DFT results

When CaMgCo4O8 [Amm2] is calculated with PW91 (remark: doubtful: it includes the strain energy of another functional's geometry), the E_mix (ref. CaCo₂O₄ and MgCo₂O₄, both Cmcm) is 7.088 meV per atom.